{"formula": "InGaZnO4 in a low-density amorphous state at 5.53 g/cm³", "case": "O atom (bonded to 2 In and 1 Ga; 3.88 Å from the defect) at interstitial H (charge -1; as H on metal; nearest metals Zn at 1.7 Å, Zn at 1.7 Å, Ga at 3.3 Å, Zn at 3.5 Å and In at 3.7 Å)", "xc": "DFT (r2SCAN)", "remark": "such values missed their lab check; a learned potential made the glass; usually not the lowest form at this charge", "¹⁷O C_Q [MHz]": 5.91, "η (EFG)": 0.15}